DFT results

With PET-OMat-S (machine-learned potential), we obtain for Ir$_{2}$Co$_{3}$Ag (space group P3m1) (remark: without LO-TO splitting) a highest zone-center phonon frequency of 279 cm⁻¹.
Calculations on BeMg$_{4}$Se$_{3}$Te$_{2}$ (space group Imm2) with SevenNet-l3i5 (machine-learned potential) (remark: without LO-TO splitting) yield a highest zone-center phonon frequency of 402 cm⁻¹.
Calculations on Ir$_{2}$HgGa (space group Fm$\bar{3}$m) with DFT (PBEsol) (remark: without LO-TO splitting) yield a highest zone-center phonon frequency of 175 cm⁻¹.
With DFT (PBEsol), we obtain for Ga4Al2PSb5 (space group P3m1) (remark: without LO-TO splitting) a highest zone-center phonon frequency of 346 cm⁻¹.
Calculations on Ca$_{2}$LaPt$_{2}$PdCd$_{3}$ (space group Amm2) with DFT (r2SCAN) (remark: without LO-TO splitting) yield a highest zone-center phonon frequency of 188 cm⁻¹.
Calculations on HfTa (space group Pm$\bar{3}$m) (-2.25% (001) biaxial strain, out-of-plane dimension fixed) with PET-OMAD-S (machine-learned potential) (remark: without LO-TO splitting) yield a highest zone-center phonon frequency of 155 cm⁻¹.
Calculations on Hf$_{2}$NbNi$_{4}$Ge$_{4}$ (space group Immm) with MACE-MPA-0 (machine-learned potential) (remark: without LO-TO splitting) yield a highest zone-center phonon frequency of 282 cm⁻¹.
Calculations on ordered In$_{0.75}$Ga$_{0.25}$Se$_{0.75}$S$_{0.25}$ (space group R3m) with SevenNet-l3i5+D3(BJ) (machine-learned potential) (remark: without LO-TO splitting) yield a highest zone-center phonon frequency of 269 cm⁻¹.
Calculations on RuPtPdCu (space group F-43m) with MACE-MPA-0 (machine-learned potential) (remark: without LO-TO splitting) yield a highest zone-center phonon frequency of 154 cm⁻¹.
Calculations on Os$_{4}$O$_{5}$ (space group Cmcm) with PET-OMat-S (machine-learned potential) (remark: without LO-TO splitting) yield a highest zone-center phonon frequency of 912 cm⁻¹.
With PET-OMAD-S (machine-learned potential), we obtain for SrLaLiSTe2 (space group Cmcm) (remark: without LO-TO splitting) a highest zone-center phonon frequency of 381 cm⁻¹.
With HSEsol, we obtain for TiNbPb2As2 (space group P4mm) (remark: without LO-TO splitting) a highest zone-center phonon frequency of 287 cm⁻¹.
With PET-OMat-S (machine-learned potential), we obtain for Ti$_{8}$NiZn$_{3}$ (space group P4/mmm) (remark: without LO-TO splitting) a highest zone-center phonon frequency of 282 cm⁻¹.
With PET-OMat-S (machine-learned potential), we obtain for Ti2Cr2C3 (space group R-3m) (remark: without LO-TO splitting) a highest zone-center phonon frequency of 642 cm⁻¹.
Calculations on CrTeBr (space group C2/m) with rVV10 (remark: without LO-TO splitting) yield a highest zone-center phonon frequency of 248 cm⁻¹.
With SevenNet-0 (machine-learned potential), we obtain for ordered PbGe$_{2}$Se$_{0.5}$Te$_{2.5}$ (space group C2/m) (remark: without LO-TO splitting) a highest zone-center phonon frequency of 149 cm⁻¹.